r2SCAN gives YZrCoNiAl (space group Pmm2) (superlattice, 2/2 stacking) a calculated density of 6.290 g cm⁻³, a mean NN distance of 2.565 Å, a unit cell dimension a of 4.069 Å, a unit-cell edge length b of 5.304 Å, a lattice constant c of 15.89 Å and an average distance d_avg from Co to the 10 nearest atoms of 2.718 Å.
r2SCAN gives ordered In2Se0.5S0.5 (space group R-3m) (superlattice, 2/2 stacking) a calculated density of 5.975 g cm⁻³, a mean NN distance of 2.875 Å, a unit cell dimension a of 4.019 Å, a lattice constant c of 67.97 Å, an average distance d_avg from S to the 6 nearest atoms of 2.863 Å and an average distance d_avg from Se to the 6 nearest atoms of 2.933 Å.
r2SCAN gives La2C2N4BrCl (space group P-1) (superlattice, 2/2 stacking) a calculated density of 4.755 g cm⁻³, a mean NN distance of 1.864 Å, a unit cell dimension a of 5.370 Å, a unit-cell edge length b of 7.711 Å, a lattice constant c of 8.108 Å and an average distance d_avg from Cl to the 16 nearest atoms of 3.307 Å.
r2SCAN predicts that SrCaO2 (space group R-3m) (1 + 1 superlattice) has a calculated density of 4.264 g cm⁻³, a mean NN distance of 2.473 Å, a unit cell dimension a of 3.526 Å, a lattice constant c of 17.33 Å, an average distance d_avg from Sr to the 6 nearest atoms of 2.545 Å and an average distance d_avg from Ca to the 6 nearest atoms of 2.449 Å.